Calculated properties

the aqueous cleavage of the Si-O bond of Si(OSiH3)3-OH (a cluster model of SiO2) by NH3, 3 further explicit waters, etchant at 1 mol/L, an alternative to the lowest path found, associative path by ωB97M-V/SMD//B3LYP-D4 (remark: this method missed its lab check) -> activation free energy at 25 °C (largest rise from the reactants or any earlier minimum) 134.7 kJ/mol
the aqueous cleavage of the Si-H bond of Si(OH)3-H by water (helped by NH3), 3 further explicit waters, etchant at 1 mol/L, an alternative to the lowest path found, associative path by ωB97M-V/SMD//B3LYP-D4 (remark: this method missed its lab check) -> activation free energy at 25 °C (largest rise from the reactants or any earlier minimum) 82.8 kJ/mol
two-HF pathway for Si–N cleavage of the silicon nitride model cluster Si(NH2)F2-NHSiH3 in water, 3 additional explicit water molecules, 1 M preassociated etchant, alternative associative pathway, not the lowest path found by PBE0-D3(BJ)/SMD//B3LYP-D4 (remark: this method missed its lab check; rough, as a constrained structure stands in for a saddle; ωB97M-V's Si-N barriers are far below those from measured etch rates) -> activation free energy at 25 °C (largest rise from the reactants or any earlier minimum) 53.2 kJ/mol
the aqueous cleavage of the Si-O bond of Si(CH3)2(OH)-OSi(OH)3 (a cluster model of a low-k organosilicate) by HF2⁻, 3 further explicit waters, etchant at 1 mol/L, an alternative to the lowest path found, direct path with no adduct by PBE0-D3(BJ)/SMD//B3LYP-D4 (remark: this method missed its lab check) -> activation free energy at 25 °C (largest rise from the reactants or any earlier minimum) 88.4 kJ/mol
aqueous cleavage of the Sn-O bond of Sn(CH3)2(OH)-OSn(OH)2CH3 (a cluster model of a tin-oxo resist) by H2O2 (keeping its O-O bond), 3 extra explicit H2O, [etchant] = 1 M, incoming ligand coordinates to the metal first by r2SCAN-D4/SMD//B3LYP-D4 (remark: this method missed its lab check; rough, as its top isn't a saddle; the metal has fewer neighbors than in many solids, so may react far more easily than its film; the metal may hold too few waters; ωB97M-V's barriers on metals are below measured ones; forms with a further bridge, which can be much lower, were left out) -> activation free energy at 25 °C (largest rise from the reactants or any earlier minimum) 22.4 kJ/mol, per-bond log10 TST rate (rate in s⁻¹) for 1 M etchant at T = 25 °C 8.9
the aqueous cleavage of the In-N bond of In(OH)2(H2O)-NH2 (a cluster model of InN) by HBr, 3 further explicit waters, etchant at 1 mol/L, its parts already together, a path on which the metal first binds the new group by ωB97M-V/SMD//B3LYP-D4 (remark: this method missed its lab check; the metal has fewer neighbors than in many solids, so may react far more easily than its film; the metal may hold too few waters; ωB97M-V's barriers on metals are below measured ones) -> activation free energy at 25 °C (largest rise from the reactants or any earlier minimum) 46.8 kJ/mol, common logarithm of the transition-state theory (TST) rate per bond per second with 1 molar pre-associated etchant at 25 °C 4.6
the aqueous oxidation of the Ge-Si bond of GeH2(SiH3)-SiH3 (a cluster model of SiGe) by H2O2, 6 further explicit waters, etchant at 1 mol/L, an alternative to the lowest path found, one-step oxidation by r2SCAN-D4/SMD//B3LYP-D4 (remark: this method missed its lab check; ωB97M-V's barriers for Ge and SiGe are far above those from measured etch rates) -> activation free energy at 25 °C (largest rise from the reactants or any earlier minimum) 78.1 kJ/mol
silicon nitride wet-etch step in which H2O cleaves the Si-N bond of the model cluster SiF3-NHSiH3 in aqueous solution, no added explicit waters, c(etchant) = 1 mol dm⁻³, via an associative pathway by DLPNO-CCSD(T)/CBS//B3LYP-D4 plus ωB97M-V/SMD solvation (remark: this method missed its lab check; ωB97M-V's Si-N barriers are far below those from measured etch rates) -> activation free energy at 25 °C (largest rise from the reactants or any earlier minimum) 116.0 kJ/mol, base-10 logarithm of the per-bond Eyring rate (s⁻¹) in neat water at 25 °C -7.5
the aqueous cleavage of the Sc-O bond of Sc(OH)2(H2O)-OSc(OH)2(H2O) (a cluster model of Sc2O3) by HF with H3O⁺, 3 further explicit waters, etchant at 1 mol/L, its parts already together, an alternative to the lowest path found, a path on which the metal first binds the new group by ωB97M-V/SMD//B3LYP-D4 (remark: this method missed its lab check; the metal has fewer neighbors than in many solids, so may react far more easily than its film; the metal may hold too few waters; ωB97M-V's barriers on metals are below measured ones; forms with a further bridge, which can be much lower, were left out) -> activation free energy at 25 °C (largest rise from the reactants or any earlier minimum) 55.1 kJ/mol
hydrolytic cleavage of the Ge–O bond in a Ge(OH)3-OSiH3 cluster representing the oxide of SiGe in water, cluster-continuum, 1 added explicit waters, pure H2O, addition–elimination via an adduct by DLPNO-CCSD(T)/CBS//B3LYP-D4 plus ωB97M-V/SMD solvation (remark: this method missed its lab check) -> activation free energy at 25 °C (largest rise from the reactants or any earlier minimum) 97.8 kJ/mol, base-10 logarithm of the per-bond Eyring rate (s⁻¹) in neat water at 25 °C -4.3
HF-induced splitting of Si(GeH3)(OH)F-GeH3 (SiGe model cluster) at its Si–Ge bond under aqueous conditions, explicit solvation by 3 further H2O, 1 mol dm⁻³ etchant, by an associative mechanism by LC-ωPBE-D3(BJ)/SMD//B3LYP-D4 (remark: this method missed its lab check; ωB97M-V's barriers for Ge and SiGe are far above those from measured etch rates) -> activation free energy at 25 °C (largest rise from the reactants or any earlier minimum) 79.7 kJ/mol, per-bond log10 TST rate (rate in s⁻¹) for 1 M etchant at T = 25 °C -1.2
the aqueous cleavage of the Ge-O bond of Ge(OH)3-OGe(OH)3 (a cluster model of GeO2) by water, 1 further explicit water, in pure water, associative path by LC-ωPBE-D3(BJ)/SMD//B3LYP-D4 (remark: this method missed its lab check) -> activation free energy at 25 °C (largest rise from the reactants or any earlier minimum) 73.5 kJ/mol, base-10 logarithm of the per-bond Eyring rate (s⁻¹) in neat water at 25 °C -0.1